Simulation summary

amorphous Ta₂O₅ surface bearing 4.7 OH groups per nm², H2O adsorbed on a full inhibitor layer of ethanol (bound by EtOH + OH* → C2H5O* + H2O; 4.7 per nm²), surface cell area 1.27 nm², p = 10 Pa / transition-state theory on optB88-vdW//r2SCAN+rVV10 (remark: r2SCAN+rVV10 missed its lab check on layers' densities and losses; one patch of a glass that a learned potential made; the slab has a lower form) / log10 θ_eq of the intact molecule at 250 °C, neglecting reactions: -6.3
clean NiSi(010) facet (space group No. 62 in the Pnma setting, shortest lattice vector b), (cyclopentadienyl)tris(dimethylamido)hafnium adsorbed, surface cell area 1.13 nm², p = 10 Pa / transition-state theory on optB88-vdW//r2SCAN+rVV10 (remark: not checked against measurements; the slab has a lower form) / log10 θ_eq of the intact molecule at 250 °C, neglecting reactions: -1.1
(101) surface of α-cristobalite SiO₂ with 4.9 single Si-OH groups per nm², reaction O-H* + Hf(MeCp)2Me(OMe) → O-Hf(MeCp)2(OMe)* + CH4 (Hf(MeCp)2Me(OMe) = methoxo(methyl)bis(methylcyclopentadienyl)hafnium), surface cell area 1.63 nm², p = 10 Pa / transition-state theory on HSE06-D3(BJ)//r2SCAN+rVV10 (remark: r2SCAN+rVV10 missed its lab check on sticking probabilities; an upper limit; with estimated vibrations) / base-10 logarithm of the unimolecular rate constant from the adsorbed state in s⁻¹ at 250 °C: 2.2
amorphous HfO₂ with 6.7 OH sites per square nanometer on which Ru(dmbd)(CO)₃ has released CO to leave adsorbed Ru(dmbd)(CO)₂, reaction Ru(dmbd)(CO)2* + H2 → RuH(CO)2(dmbd·H)*, surface cell area 1.19 nm², p = 10 Pa / transition-state theory on rev-vdW-DF2//r2SCAN+rVV10 (remark: not checked against measurements; one patch of a glass that a learned potential made; the precursor's own reaction is doubtful) / log10(r_net / s⁻¹) per site at 150 °C, competing reactions neglected: -15.4 / log10(r_net / s⁻¹) per site at 250 °C, competing reactions neglected: -12.0 / log10(r_net / s⁻¹) per site at 350 °C, competing reactions neglected: -9.7 / log10(r_net / s⁻¹) per site at 450 °C, competing reactions neglected: -8.5
clean W(110), reaction HfI4 → HfI3* + I* at a full inhibitor layer of pyridine (bound by pyridine → C5H4N* + ½ H2; 4.7 per nm²), less one molecule per cell,, surface cell area 1.48 nm², p = 10 Pa / transition-state theory on optB88-vdW//r2SCAN+rVV10 (remark: not checked against measurements; from a constrained structure, not a true saddle; the inhibitors move aside, over an unknown barrier; the rate leaves out the wait in a deeper state, so may be far too fast; the top may be a constrained point on the way into the layer; with estimated vibrations) / Arrhenius activation energy E_a with the adsorbed state as initial state, T = 250 °C: 0.34 eV / base-10 logarithm of the unimolecular rate constant from the adsorbed state in s⁻¹ at 250 °C: 9.8
clean TiN(100) surface, reaction Ru(EtCp)(NC4H4) → Ru(EtCp)* + NC4H4* (Ru(EtCp)(NC4H4) = (ethylcyclopentadienyl)(pyrrolyl)ruthenium), A = 1.16 nm² per cell / optB88-vdW//r2SCAN+rVV10 (remark: r2SCAN+rVV10 missed its lab check on barriers; a higher saddle may lie on the way; a lower, reacted state exists; an approximate top, which may be no true saddle) / transition-state energy relative to the adsorbed state: 1.07 eV
clean Co(0001), reaction [C4H10O3P]* + HfCl4 → Cl* + [C4H10O3P]HfCl3* at a full inhibitor layer of butylphosphonic acid (bound by BuPO3H2 → PC4H10O3* + ½ H2; 5.4 per nm²), surface cell area 1.47 nm², p = 10 Pa / transition-state theory on r2SCAN+rVV10 (remark: not checked against measurements; a higher saddle may lie on the way; from a constrained structure, not a true saddle; the top is only an upper limit; the top may be a constrained point on the way into the layer; with estimated vibrations) / log10 A (s⁻¹), reaction from the adsorbed state, 250 °C: 12.1
clean Cu(111), reaction [C6H6N]* + Hf(MeCp)2Me2 → Me* + [C6H6N]Hf(MeCp)2Me (Hf(MeCp)2Me2 = dimethylbis(methylcyclopentadienyl)hafnium) at a full inhibitor layer of aniline (bound by aniline → C6H6N* + ½ H2; 5.4 per nm²), A = 1.48 nm² per cell / rev-vdW-DF2//r2SCAN+rVV10 (remark: not checked against measurements; a surface atom is drawn up, over an unknown barrier) / energy change of reaction from isolated reactants to adsorbed products: 0.64 eV
clean Pt(111), reaction C2H3O2* + H2 → AcOH + H* at a full inhibitor layer of acetic acid (bound by AcOH → C2H3O2* + ½ H2; 7.2 per nm²), A = 1.67 nm² per cell / rev-vdW-DF2//r2SCAN+rVV10 (remark: r2SCAN+rVV10 missed its lab check on layers' densities and losses) / apparent barrier (transition state vs. separated reactants): 0.25 eV / maximum barrier from a local minimum on the reaction path: 0.28 eV / energy change of reaction from isolated reactants to adsorbed products: -0.54 eV / ΔE_rxn (separated reactants → separated products): -0.09 eV / energy of desorption of the volatile product: 0.45 eV
Mo(110), with half a layer of O in threefold hollows (2×1), tetrakis(dimethylamido)hafnium adsorbed on a full inhibitor layer of (dimethylamino)trimethylsilane (bound by SiMe3(NMe2) → SiC3H9* + C2H6N*; 1.1 per nm²), less one molecule per cell,, 1.82 nm² cell / transition-state theory on rev-vdW-DF2//r2SCAN+rVV10 (remark: not checked against measurements; with estimated vibrations) / Arrhenius parameter E_a of molecular desorption at 250 °C: 2.50 eV / common logarithm of k_des in s⁻¹ for the molecularly adsorbed species leaving intact at 150 °C: -5.4 / common logarithm of k_des in s⁻¹ for the molecularly adsorbed species leaving intact at 250 °C: 0.3 / common logarithm of k_des in s⁻¹ for the molecularly adsorbed species leaving intact at 350 °C: 4.2
clean Ru(0001), reaction [C5H14NSi]* + TiBr4 → Br* + [C5H14NSi]TiBr3* at a full inhibitor layer of (dimethylamino)trimethylsilane (bound by SiMe3(NMe2) → SiC5H14N* + ½ H2; 1.9 per nm²), A = 1.57 nm² per cell / optB88-vdW//r2SCAN+rVV10 (remark: not checked against measurements) / energy change of reaction from isolated reactants to adsorbed products: -0.94 eV
bare CoSi₂(111) slab with a Si-Co-Si top trilayer, reaction [C6H6N]* + Ru(tmm)(CO)3 → [C6H6N]Ru(tmm)(CO)2* + CO (Ru(tmm)(CO)3 = tricarbonyl(trimethylenemethane)ruthenium) at a full inhibitor layer of aniline (bound by aniline → C6H6N* + H*; 3.6 per nm²), less one molecule per cell,, A = 1.10 nm² per cell / rev-vdW-DF2//r2SCAN+rVV10 (remark: not checked against measurements; a lower path may exist; from a constrained structure, not a true saddle) / apparent barrier (transition state vs. separated reactants): 1.75 eV
hydroxylated monoclinic ZrO₂(1̄11) with 4.5 bridging OH nm⁻², MoCl5 adsorbed on a full inhibitor layer of butanal (bound by butanal + H* → C4H9O*; 3.0 per nm²), less one molecule per cell,, A = 1.33 nm² per cell / r2SCAN+rVV10 / smallest separation between an Cl atom of the molecule and an H atom of an inhibitor: 2.16 Å / shortest distance from the molecule's Cl to the surface's Zr: 2.80 Å / shortest distance from the molecule's Mo to the surface's O: 2.18 Å / z-position of the precursor Mo relative to the top heavy atom of the undisturbed layer: -1.3 Å / sum of the Bader net atomic charges over the adsorbed molecule: -0.18 e
a-Al₂O₃ surface covered with fluorine at 7.2 atoms/nm², reaction HfCl4 → HfCl3* + Cl*, surface cell area 1.11 nm², p = 10 Pa / transition-state theory on ωB97M-V//r2SCAN+rVV10 (remark: r2SCAN+rVV10 missed its lab check on sticking probabilities; an unconfirmed saddle; one patch of a glass that a learned potential made; the slab has a lower form; with estimated vibrations) / log k_b (base 10, backward reaction, s⁻¹) at 250 °C: 9.3
amorphous Si3N4 with 4.3 NH2 and 4.3 NH per nm², reaction N-H* + Ru(EtCp)2 → N-Ru(EtCp)* + EtCpH (Ru(EtCp)2 = bis(ethylcyclopentadienyl)ruthenium) at a full inhibitor layer of phenol (bound by phenol → C6H5O* + H*; 1.7 per nm²), 1.16 nm² cell, gas at 10 Pa / transition-state theory on ωB97M-V//r2SCAN+rVV10 (remark: not checked against measurements; its edge-sharing tetrahedra may be unusually reactive; one patch of a glass that a learned potential made; the slab has a lower form; with estimated vibrations) / Arrhenius activation energy E_a with the adsorbed state as initial state, T = 250 °C: 3.15 eV / base-10 logarithm of the unimolecular rate constant from the adsorbed state in s⁻¹ at 250 °C: -17.4 / log k_b (base 10, backward reaction, s⁻¹) at 250 °C: 6.1 / Arrhenius activation energy for desorption of the gaseous product at 250 °C: 0.59 eV / log10 of the first-order rate constant for desorption of the gaseous product in s⁻¹ at 250 °C: 12.7 / log10 of the reactive sticking probability at 250 °C: -25.1
amorphous MoO3 with 4.1 OH per nm² (a model of molybdenum's native oxide), reaction Ru(EtCp)(dmpd) → RuC14H20* (in which its Ru-C bond parts; Ru(EtCp)(dmpd) = (2,4-dimethylpentadienyl)(ethylcyclopentadienyl)ruthenium), 1.46 nm² cell / r2SCAN+rVV10 (remark: this method missed its lab check on barriers; a spin crossing wasn't calculated; an approximate top, which may be no true saddle; an electron probably moves on adsorption; its electronic state is in doubt; one patch of a glass that a learned potential made; the adsorbed molecule is an ion; the path was followed in a higher electronic state) / transition-state energy relative to the adsorbed state: 0.82 eV